r2SCAN+U run on Na11Cu7O12 (Cm) finished: volume per atom = 12.0 Å^3/atom
r2SCAN+U run on orthorhombic Rb2CrCl5·H2O (Pnma) finished: energy of the lowest non-altermagnetic order relative to the lowest altermagnetic order = -0.4 meV per magnetic atom